DFT results

r²SCAN run on monoclinic zirconia, Ru-on-Zr substitution, net spin 1 μB at charge -3 and 0 μB at charge -4, in a metastable form at charge -4 (remark: one charge is never the lowest (negative U); it has rearranged away from the named sites; such energies were too low in their lab check) finished: E_abs for electron photoemission to the conduction band from q = -4 (vertical) = 0.92 eV
HISS run on β-Si3N4 (P63/m), Sb on N's site, on the N site with 3 Si neighbours at a mean 1.74 Å, net spin 1 μB at charge -3 and 0 μB at charge -4 (remark: it has rearranged away from the named sites; one charge is never the lowest (negative U); an unsure charge correction; such values missed their lab check) finished: E_abs for electron photoemission to the conduction band from q = -4 (vertical) = 1.86 eV, vertical PL energy, valence band hole captured by the defect at q = -4 = 4.76 eV
r²SCAN run on baddeleyite-type hafnium oxide, Cu-on-Hf substitution, net spin 2 μB at charge -1 and 1 μB at charge -2, in a metastable form at charge -1 (remark: the host also self-traps holes; such energies were too low in their lab check) finished: vertical photoionization energy for hole emission from charge state -1 = 2.40 eV
DD-r²SCAN run on diamond cubic Si (Fd-3m), Ge on Si's site next to a vacancy of Si, net spin 1 μB at charge -1 and 0 μB at charge -2, in a metastable form at charge -1 (remark: such values missed their lab check) finished: E_abs for electron photoemission to the conduction band from q = -2 (vertical) = 0.42 eV, vertical PL energy, valence band hole captured by the defect at q = -2 = 0.73 eV